Calculated properties

We ran r2SCAN meta-GGA on Zn2As2O7 [C2/c] (remark: without LO-TO splitting) and found that its top optical phonon is 954 cm⁻¹.
When SrV2O5 [Pmmn] is calculated with r2SCAN+U (remark: without LO-TO splitting), the top optical phonon is 946 cm⁻¹.